{"formula": "ScCoH6", "sg": "R-3m", "xc": "DFT (r2SCAN)", "average high-frequency dielectric constant": 9.690, "n_avg (long-wavelength limit, mean over directions)": 3.113}